Ru(Me-amd)2 adsorbed on Ru(10-11), Me-amd: N,N'-dimethylacetamidinate; r²SCAN+rVV10//rev-vdW-DF2 (remark: the same calculation in rev-vdW-DF2 missed its lab check); energy of formation from Ru(s), CH4(g), NH3(g) and H2(g) 5.82 eV